Computed values

* tetragonal Nb3Ru4Ta in P4/mmm: r2SCAN electrons per atom (filled shells, Ta 5d) 3.7, band centre from the Fermi level (filled shells, Ta 5d) -3.76 eV, electrons per atom (filled shells, Nb 4d) 4.1, band centre from the Fermi level (filled shells, Nb 4d) -2.92 eV, electrons per atom (filled shells, Ru 4d) 7.3, band centre from the Fermi level (filled shells, Ru 4d) -3.16 eV